We ran DFT-PBE on TiRhNiAl (#99) and found that its density of states within about 0.2 eV of the Fermi energy is 0.877 states/eV per atom and its average band velocity magnitude at E_F is 2.916 10⁵ m/s.